Calculated properties

According to PET-OMat-S (machine-learned potential), MnFe2PtPd2 (P2/m) (remark: not the ground state) has a formation energy from the elements of -0.16 eV per atom.
At the LDA level, CuAu-ordered InGaSb₂ shows a cell volume per atom of 30.7 Å3/atom.
At the vdW-DF2 level, TaSiC2 (P-4m2) shows a formation energy from the elements of 0.11 eV per atom.
At the SevenNet-l3i5 (machine-learned potential) level, CuCo₅ (C2/m) shows a lowest zone-center optical phonon frequency (negative if imaginary) of 99.00 cm-1.
At the HSE06 level, CdZrO3 (Pnma) (at 5 GPa) shows a calculated minimum direct band gap of 4.297 eV.
At the HSE06 level, CuAgAl2S3Te (P1) (P1 order with 50% unlike pairs) shows a cell volume per atom of 22.4 Å3/atom.
According to PBEsol0, Zn₄MnSe₄Te (I4̄) has a calculated band-gap energy of 2.74 eV.
At the r2SCAN+D3(BJ) level, C₃H₅N₉ (P1̄) (+1% biaxial strain in the (001) plane) shows an E_strained − E_unstrained of 0.258 meV atom⁻¹ and a half-trace of the in-plane stress tensor (compression negative) of 0.454 GPa.